Simulation summary

[HSE06 hybrid DFT] Nb12CuPb3 (Fm-3): average DOS within approximately ±0.4 eV of the Fermi level = 1.026 states/eV per atom, mixing energy relative to Nb₃Cu and Nb₃Pb in the Pm-3n structure = 41.67 meV per atom
[GGA-PBEsol] ordered K₂PdTe₀.₅Se₁.₅ (Cm): aggregate shear-wave velocity VS = 1.514 km/s, θD from the mean sound velocity = 165.5 K
[DFT-LDA] ordered In₀.₅Ga₀.₅O (R-3m), (10-10)-oriented surface, d_slab = 5.2 Å (remark: doubtful: it includes the strain energy of another functional's geometry): γ_surf = 1.64 J m-2
[GGA-PBEsol] CsAgS₃ (C2/c), (0 0 1)-oriented surface, d_slab = 10.3 Å: γ_surf = 0.14 J m-2
[GGA-PBEsol] BaMnP2Se8 (P-3): highest spin moment of any atom = 2.578 μ_B
[HSE06 hybrid DFT] VPd₅As (P4/mmm), Vac_Pd⁰ defect (12-fold site), simulation box of 28 atoms: average DOS within approximately ±0.4 eV of the Fermi level = 0.273 states/eV per atom, DOS spin polarization near EF = 26.37 %, highest spin moment of any atom = 2.048 μ_B
[PBE0] CuBC₄N₄ (P-43m), Ta_Cu defect, sublattice concentration 1/4: calculated largest eigenvalue gap in the neighborhood of the Fermi level = 2.318 eV, calculated energy gap between occupied and unoccupied states = 2.071 eV
[r2SCAN+rVV10] Co₅Pd₃ (R3m), (11-20)-oriented surface, d_slab = 5.2 Å: vacuum work function = 4.57 eV
[BEEF-vdW] ordered PbSe₀.₅Te₀.₅ (C2/m), (0 1 0)-oriented surface, d_slab = 17.8 Å: IP = 4.96 eV
[r2SCAN meta-GGA] MgIrZn2 (I-4m2), (100) surface, 5.6 Å film: mean nearest-neighbour distance = 2.602 Å, distance between the top and bottom atomic planes of the slab = 4.343 Å, closest atom–atom distance = 2.546 Å
[HSE06 hybrid DFT] Ti2Al3 (I4/mmm), (100) surface, 5.6 Å film: average DOS within approximately ±0.2 eV of the Fermi level = 0.550 states/eV per atom
[BEEF-vdW] Mg₁₂In₃Bi (P4/mmm) (remark: doubtful): average DOS within approximately ±0.4 eV of the Fermi level = 0.386 states/eV per atom
[GGA-PBEsol] Pb₂SnS₃ (Pmmn), (1 1 0)-oriented surface, d_slab = 11.7 Å: IP = 4.43 eV
[DFT-LDA] ordered MoS₁.₂₅Se₀.₇₅ (P3m1), Sb_S defect (site 1 of 5), with 6.67% antimony (remark: doubtful): total spin magnetic moment of the cell = 0.008 μ_B, highest spin moment of any atom = 0.001 μ_B
[r2SCAN-L] HfZrWIr (F-43m): volume per atom = 18.0 Å3/atom
[PET-MAD-S 1.6 (machine-learned potential)] normal spinel MgAl₂O₄, Te_Mg defect, sublattice concentration 1/8: substitution energy E_sub = 9.73 eV
[r2SCAN+D3(BJ)] ordered Mg₀.₂Cd₀.₈S₀.₆Se₀.₄ (R3m), (11-20)-oriented surface, d_slab = 6.3 Å: calculated band gap = 2.24 eV
[HSE06 hybrid DFT] Al₂Se₃ (I4₁md), V_Al⁰ defect, simulation box of 30 atoms: calculated largest eigenvalue gap in the neighborhood of the Fermi level = 2.218 eV, calculated energy gap between occupied and unoccupied states = 0.000 eV; vs experiment: undoped Al2Se3 (defect wurtzite, P63mc): band gap 3.1 eV (300 K)
[MACE-MPA-0 (machine-learned potential)] Y₂CN₂O₂ (P-3m1): E_f = -2.29 eV atom⁻¹
[HISS] MgPd5Ag4 (P4/mmm): calculated band gap = 0.00 eV
[HSE06 hybrid DFT] HfSe3 (P21/m), Ru substituting for Hf, 1 in 8 (remark: doubtful: it includes the strain energy of another functional's geometry): substitution energy E_sub = 4.39 eV
[GGA-PBEsol] MgHfSn₂ (R-3m), (10-10)-oriented surface, d_slab = 3.8 Å (remark: doubtful): average DOS within approximately ±0.2 eV of the Fermi level = 0.746 states/eV per atom
[HSE06 hybrid DFT] Ca₂AlGeP (P2₁/m), V_Ge⁰ defect, simulation box of 30 atoms (remark: doubtful): calculated largest eigenvalue gap in the neighborhood of the Fermi level = 0.451 eV
[DFT-LDA] Sc₅As₃ (P6₃/mcm): average DOS within approximately ±0.4 eV of the Fermi level = 0.787 states/eV per atom